formula, space group, system, functional, remark, result
beryllium cadmium oxide (BeCdO2), "I-42d, no. 122", "(110) face, slab thickness = 9.8 Å", TASK, -, theoretical minimum vertical band gap 3.061 eV
cadmium zinc sulfide (Cd2Zn3S5), "C2, no. 5", "(100) face, slab thickness = 4.4 Å", HISS, -, IP 7.10 eV
MgZnSiO4, Cm, "B substituting for Si (site 1 of 2), 1 in 4", AM05, -, theoretical largest gap near EF 2.647 eV; theoretical E_LUMO − E_HOMO 0.000 eV
barium nitride (BaN6), "P21/m, no. 11", "strontium incorporated on the barium sublattice, 1-in-4 replacement", r²SCAN, -, energy of substitution 0.19 eV
Ga4Se3S, "C2/m, no. 12", "bismuth incorporated on the sulfur sublattice, 1-in-4 replacement", r2SCAN+D3(BJ), -, theoretical E_LUMO − E_HOMO 0.000 eV
ZrHf6CN6, "R3m, no. 160", "neutral nitrogen monovacancy (site 3 of 6), 56 atoms/cell", r²SCAN, -, density of states N(E) averaged over approximately EF ± 0.4 eV 0.284 states/eV per atom
Ti-Cu-Al compound Ti2CuAl3, "P3m1, no. 156", "gold incorporated on the copper sublattice, 1-in-4 replacement", r²SCAN, -, density of states N(E) averaged over approximately EF ± 0.4 eV 0.652 states/eV per atom
Cs2SiH6(11-20) slab, "P-3m1, no. 164", slab thickness = 8.6 Å, HISS+SOC, -, theoretical minimum vertical band gap 3.022 eV
ScLiNaSbS4, "P2/m, no. 10", -, MACE-MPA-0+D3(BJ) (machine-learned potential), -, "speed of sound (shear waves, polycrystal) 3.049 km s⁻¹; Debye characteristic temperature from elastic data 374.2 K"
Ta-Mo compound Ta2Mo5, "I4/mmm, no. 139", "(101) face, slab thickness = 9.4 Å", r²SCAN, -, average nearest-neighbor distance ⟨dNN⟩ 2.636 Å; vertical distance between the film's topmost and bottommost nuclei 8.645 Å; shortest interatomic contact 2.486 Å
hafnium selenide (HfSe), "I41md, no. 109", -, HSE06, -, theoretical energy band gap 0.17 eV
Ca-Mg-Al compound Ca6Mg5Al, "C2/m, no. 12", "neutral magnesium monovacancy (site 3 of 3), 24 atoms per supercell, pure elements as reference", r²SCAN, -, formation enthalpy 0.63 eV
nickel phosphide (NiP2), "Pnnm, no. 58", "silver incorporated on the nickel sublattice, x_Ag = 12.5%", HSE12, -, density of states N(E) averaged over approximately EF ± 0.4 eV 0.182 states/eV per atom
geikielite (MgTiO3), R-3, "Zn substituting for Ti, 1 in 8", r²SCAN, -, energy of substitution 9.44 eV
gamma-MoCuO4, "P-1, no. 2", -, SOGGA, doubtful: it includes the strain energy of another functional's geometry, E_f -1.47 eV/atom
strontium platinum tin arsenide (SrPt2SnAs), "P21/m, no. 11", -, rMS-RPBEl, -, volume 21.4 Å3/atom
LuHOS, P21/m, -, HSE06, -, volume 14.8 Å3/atom
Ta-W-Mo compound TaW2Mo, "F-43m, no. 216", "neutral molybdenum monovacancy, 32 atoms per supercell, pure elements as reference", r2SCAN+D3(BJ)+SOC, -, formation enthalpy 4.14 eV
Ga2PAs, "P1, no. 1", "neutral arsenic interstitial, 32 atoms per supercell, pure elements as reference", HSE06, doubtful: it includes the strain energy of another functional's geometry, formation enthalpy 4.18 eV
GaHgTeI, -, "cadmium incorporated on the gallium sublattice in a sheet, 1-in-9 replacement", r²SCAN, -, cell parameter a 4.207 Å; separation of the outermost nuclei along the surface normal 5.608 Å; ⟨d⟩ from the doped site to its 4 NNs 2.802 Å; change in the in-plane area per atom 2.133 %
Mn-Ga-Al compound Mn4GaAl5, "C2/m, no. 12", "(100) face, slab thickness = 17.7 Å", HSE06, -, work function 4.43 eV
TiV2Mo, F-43m, "(110) surface, 4.3 Å film", HSEsol+SOC, -, work function 4.50 eV
yttrium copper germanide (Y2Cu2Ge), "C2/m, no. 12", -, MS-B86bl, -, density of states N(E) averaged over approximately EF ± 0.4 eV 0.610 states/eV per atom
Mg2ScSn3, Cmmm, -, HSE06, -, density of states N(E) averaged over approximately EF ± 0.2 eV 0.385 states/eV per atom